{"formula": "Al2 Fe1 Ir2 Mn1 Nb2", "sg": "P-4m2, #115", "case": "-0.75% biaxial strain in the (001) plane", "xc": "PBEsol+SOC", "density of states within about 0.2 eV of the Fermi level [states/eV per atom]": 0.279, "largest spin moment on one atom [μB]": 1.170, "largest orbital moment on one atom, in size [μB]": 0.013}
{"formula": "Si4CSn3", "sg": "R3m", "case": "at 2 GPa", "xc": "r2SCAN", "computed band gap [eV]": 0.00}
{"formula": "Ir3 Ru2", "sg": "I4/mmm, #139", "xc": "PET-OMat-S (machine-learned potential)", "volume [Å³ per atom]": 14.2}
{"formula": "Cd1 Mg1 Se3 Te1 Zn2", "sg": "Pm, #6", "xc": "LDA", "remark": "doubtful: it includes the strain energy of another functional's geometry", "formation energy [eV per atom]": -0.59}
{"formula": "Nb2AlN", "sg": "P63/mmc", "case": "+2.4% biaxial strain in the (10-10) plane, other dimensions held", "xc": "BEEF-vdW", "density of states within about 0.2 eV of the Fermi level [states/eV per atom]": 0.308}
{"formula": "Hf1 O1 Ti3", "sg": "Pm-3m, #221", "xc": "r2SCAN+rVV10", "density of states within about 0.2 eV of the Fermi level [states/eV per atom]": 0.670}
{"formula": "Ba2MgSe2F2", "sg": "P-4m2", "xc": "HSE06", "formation energy [eV per atom]": -2.78}
{"formula": "chalcopyrite ZnSiP2", "sg": "I-42d", "case": "-1.6% biaxial strain in the (110) plane", "xc": "PBEsol", "mean electron effective mass [electron masses]": 0.34, "measured": "unstrained ZnSiP2 (I-42d): electron mass = 0.11 m_e"}
{"formula": "B4NP2As", "sg": "P3m1", "case": "at 7.5 GPa", "xc": "PET-MAD-S 1.6 (machine-learned potential)", "volume [Å³ per atom]": 10.4}
{"formula": "Hg2 P4 Sr3", "sg": "C2/m, #12", "xc": "r2SCAN", "lowest optical phonon at the zone centre (negative if imaginary) [cm⁻¹]": 50.18}
{"formula": "Li2 Mg1 S4 Ti1", "sg": "I-4, #82", "xc": "HSE06", "formation energy [eV per atom]": -1.45}
{"formula": "Ba2 N4 Ti1 Zr1", "sg": "P4mm, #99", "xc": "PBEsol", "volume [Å³ per atom]": 16.7}
{"formula": "ordered GaTe0.5S0.5", "sg": "P-6m2, #187", "case": "P3m1 order with 0% unlike pairs", "xc": "rev-vdW-DF2", "energy relative to the P-3m1 order with 0% unlike pairs [meV/atom]": -0.275}
{"formula": "CaH2 (calcium hydride)", "sg": "Fm-3m, #225", "xc": "r2SCAN", "computed band gap [eV]": 0.57}
{"formula": "MnTiF6 (manganese hexafluorotitanate)", "sg": "Fm-3m, #225", "xc": "SOGGA", "bulk modulus [GPa]": 82}
{"formula": "Cs3BiBr6 (cesium hexabromobismuthate(III))", "sg": "Fm-3m, #225", "xc": "MACE-MPA-0+D3(BJ) (machine-learned potential)", "volume [Å³ per atom]": 47.2}